Simulation summary

* C11H9NO4 (space group P-1): r2SCAN+rVV10 EFG V_zz (N) -6.35 ×10²¹ V/m², N-site field-gradient asymmetry parameter 0.13, absolute value of the nuclear quadrupole coupling constant of nitrogen 3.14 MHz, highest nuclear quadrupole resonance frequency of nitrogen 2.46 MHz